DFT results

- ZrCu4Mg (F-43m): HSE12 bulk modulus 111 GPa
- Mg3N2 (P63/mmc): DFT-r2SCAN bulk modulus 119 GPa